DFT results

AgAlSe2 (silver aluminium selenide) (R-3m), (11-20) facet, 7.4 Å thick film by PBEsol → valence band maximum below the vacuum level 5.98 eV
SrBa2S3, (100) surface slab, approximately 11 Å thick, {110} in cubic notation by r2SCAN → valence band maximum below the vacuum level 3.89 eV